Computed values

According to HSE06, the (10-10) face of InAg2Ca (P6_3/mmc) (12.3 Å thick) (remark: doubtful: it includes the strain energy of another functional's geometry) has a surface energy per unit area of 0.90 J/m2.